Computed values

Q: What does r2SCAN give for CaCu3O4 (111) in No. 223 (terminated by a half layer of Ca over Cu3O4)?
A: The magnetic moment within the atomic spheres of the uppermost Cu atoms is 0.41 μB.

Q: What does r2SCAN give for N4Ti3V (110) in No. 65 (terminated by a half layer of TiV over 2 N)?
A: The magnetic moment within the atomic spheres of the uppermost V atoms is 1.02 μB.

Task: estimate the r2SCAN result for the (110) surface of B2 MnZn in Pm-3m (ending in MnZn over MnZn).
Answer: magnetic moment within the atomic spheres of the uppermost Mn atoms 4.02 μB

Q: What does r2SCAN give for F11Rh2Sr (112) in No. 140 (terminated by F over 2 F, 2 F and Rh)?
A: The magnetic moment within the atomic spheres of the uppermost Rh atoms is 0.89 μB.